According to r²SCAN+rVV10, an isolated slab of 5 cation layers cleaved from bulk brookite TiO₂ parallel to (010) (Miller indices referred to a 9.2 × 5.4 × 5.1 Å cell, clean surface) (remark: not checked against measurements; the k-mesh can miss a band edge) has an ionization energy averaged over both surfaces of 7.62 eV, a χ (mean of both faces) of 4.43 eV and a calculated bandgap energy (counting any surface states) of 3.20 eV. At the RPBE//rev-vdW-DF2 level, the elementary step Ni(CH₃)Cl* + H* → NiCl* + CH₄* on Al/Ni-terminated NiAl(110) (remark: this method puts whole depositions too far uphill) shows a reaction energy with each species adsorbed separately of -0.58 eV.